First-principles data

Compound	Space group	System	Functional	Mean atomic volume [Å3/atom]
CsKRuI6	R-3m	2 + 2 superlattice	DFT-PBEsol	37.5